Simulation summary

| compound | space group | case | expt. | method | result |
|---|---|---|---|---|---|
| tetragonal Sc2HfZnN | P4/mmm | in the unit cell of Sc2TiZnN | - | LDA | N(E) within ~0.2 eV of EF 0.400 states/eV per atom |
| hexagonal Cr2AlB | P63/mmc | uniaxial strain ∥ [11-20]: -1.6% | - | r2SCAN | volume 11.2 Å³ per atom |
| rhombohedral La2AgC | R-3m | in the unit cell of Y2AgC | - | HSE06 | computed VBM–CBM gap 0.00 eV |
| orthorhombic Ca2BiSb2 | Immm | biaxially strained by -2.4% in the (100) plane | - | PET-MAD-S 1.6 (machine-learned potential) | softest optical mode frequency at q = 0 (negative if unstable) 56.92 cm^-1 |
| Cd3ZnS3Te | Pm | - | - | r2SCAN | electron band mass 0.15 m₀ |
| LuY2Cu | P4/mmm | - | - | r2SCAN | basal-plane ρe-ph at 300 K 74.58 μΩ·cm; c-axis resistivity due to electron-phonon scattering at 300 K 215.3 μΩ·cm; λ 0.956; mean free path of electrons at 300 K 1.626 nm |
| cesium bismuth bromide perovskite | - | - | band gap 2.56 eV (undoped) | DD-r2SCANH | computed VBM–CBM gap 4.36 eV |
| delta-Al3Ni2 | - | under +2.25% shear between [0001] and [11-20] | - | MACE-MPA-0 (machine-learned potential) | softest optical mode frequency at q = 0 (negative if unstable) 179.8 cm^-1 |